{"formula": "Br3 In1 Pb1", "sg": "R-3, no. 148", "xc": "r²SCAN", "hole mass in the heaviest direction [mₑ]": 1.393, "holes' distance to the next band at their edge [eV]": 0.38, "mean mass of the heavier carrier [mₑ]": 0.99, "ratio of the heavier carrier's mean mass to the lighter one's": 1.05}
{"formula": "B2 Rh3 Sc1", "sg": "P6/mmm, no. 191", "xc": "r²SCAN+rVV10", "spin polarisation of the current, negative for the minority spin [%]": 0.0, "root-mean-square Fermi velocity [10⁵ m/s]": 4.62, "lowest plasma frequency of any direction [eV]": 3.51, "resistivity times mean free path [10⁻¹⁶ Ω m²]": 16.7, "resistivity times mean free path, along the best axis [10⁻¹⁶ Ω m²]": 10.6, "resistivity times mean free path, along the worst axis [10⁻¹⁶ Ω m²]": 23.2}
{"formula": "Na7 Pt3", "sg": "P63mc, no. 186", "xc": "a learned potential, quasi-harmonic to first order, on a structure that the potential relaxed and DFT didn't", "mean linear thermal expansion at 300 K by a learned potential [10⁻⁶/K]": 25.9, "mean Grüneisen parameter at 300 K by a learned potential": 0.93, "thermal pressure coefficient at 300 K by a learned potential [MPa/K]": 1.54, "thermal expansion along a at 300 K by a learned potential [10⁻⁶/K]": 29.7, "thermal expansion along b at 300 K by a learned potential [10⁻⁶/K]": 29.7, "thermal expansion along c at 300 K by a learned potential [10⁻⁶/K]": 18.4}
{"formula": "Al1 As1 Be2 Se2", "sg": "Pmn21, no. 31", "xc": "r²SCAN", "density [g/cm³]": 4.02, "energy above competing phases [meV/atom]": 47, "cohesive energy [eV/atom]": 3.97}
{"formula": "Li2Pt2B", "sg": "P4/mbm", "xc": "r²SCAN, from the optical spectrum", "plasma energy of the free electrons [eV]": 4.48}
{"formula": "Sr1 Zn2", "sg": "P6/mmm, no. 191", "xc": "isotropic Eliashberg theory in PBEsol", "superconducting temperature by isotropic Eliashberg theory [K]": 0.9}
{"formula": "In6 Pt2 Te1", "sg": "I4/mmm, no. 139", "case": "wavelength: 800, thickness: 10", "xc": "GGA-PBE", "least plasma energy over polarisations [eV]": 4.69, "reflectance at 800 nm [%]": 67, "plasmonic quality −ε1/ε2 at 800 nm": 0.42, "lightness L*": 85, "redness a*": -1, "yellowness b*": 3}
{"formula": "NaRuP", "sg": "P4/nmm", "xc": "r²SCAN+rVV10", "formation energy [eV per atom]": -0.66}
{"formula": "Ra2SrHf3O9", "sg": "P63/mmc", "xc": "r²SCAN", "formation energy [eV per atom]": -3.52}
{"formula": "Au1 O8 Se2 Tl1", "sg": "C2/m, no. 12", "xc": "r²SCAN+rVV10", "largest Brillouin figure n⁷p²/ρv [10⁻⁹ m² s/kg]": 1745.2, "change of the mean refractive index with pressure [10⁻³ per GPa]": 42.97, "largest stress-optic coefficient [per TPa]": 32.49, "largest acousto-optic figure of merit for longitudinal sound [10⁻¹⁵ s³/kg]": 160.3}
{"formula": "double perovskite Cs2NaFeCl6", "sg": "Fm-3m, no. 225", "xc": "time-dependent LDA", "main peak of electron energy loss by TDDFT [eV]": 22.2}
{"formula": "Au1 Cs1 S2", "sg": "P4/mbm, no. 127", "xc": "r²SCAN", "magnetic moment [μB per atom]": 0.00}